Calculated properties

When a-InGaZnO₄:O_i (peroxide-type site, coordination in charge state 0: O_a (Ga 1.91 Å, Ga 2.08 Å), O_b (Zn 2.00 Å, In 2.17 Å)) is calculated with DD-PBE0 (remark: a learned potential made the glass; not checked against measurements, and a related check on crystals missed; a single hole may be bound too weakly; one site in one model; a lower form of another sort isn't counted), the acceptor level (0/-) below Ec is 0.89 eV and the acceptor level (0/-) above Ev is 2.46 eV.